Simulation summary

With r2SCAN+rVV10, we obtain for ZnZr2N2Cl4 (space group #25) a magnetization M of 0.0 Bohr magnetons per atom.
With LDA, we obtain for Pd2PbSb (space group P-6m2) an atomic volume of 20 Å³ per atom.
With LDA, we obtain for Bi2O2S (space group #139) an atomic volume of 17 Å³ per atom.
With r2SCAN, we obtain for Ti2W2N3 (space group #166) a ΔH_f of -1.2 eV/atom.
With PBE, we obtain for ordered CsBr0.5Cl0.5 (space group #65) a magnetization M of 0.0 Bohr magnetons per atom.
With r2SCAN, we obtain for TiFeCo4Si2 (space group P4/mmm) an atomic volume of 11 Å³ per atom.
Calculations on FrCsSe2 (space group #44) with r2SCAN yield a magnetization M of 0.0 Bohr magnetons per atom.
With PBE, we obtain for Rh2Te (space group #62) a magnetization M of 0.0 Bohr magnetons per atom.
Calculations on SbAsF8 (space group #1) with rev-vdW-DF2 yield a ΔH_f of -2.2 eV/atom.
Calculations on Rb2MnBr5 (space group #123) with r2SCAN yield an E_AFM − E_FM at the same geometry of -49.6 meV per magnetic atom, a Δ(E_↑↓ − E_↑↑) per 1% increase in cell volume of -1.40 meV per magnetic atom, a relative volume excess of the ferromagnetic state over the antiparallel spin state of -0.62 % and a ratio of local moment magnitudes in the ferromagnetic state to those in the antiferromagnetic state of 1.02.
Calculations on Y2Mn5Co12 (space group #166) with r2SCAN yield a ΔH_f of -0.1 eV/atom.
With PBEsol, we obtain for LuSc2Co (space group #63) a ΔH_f of -0.2 eV/atom.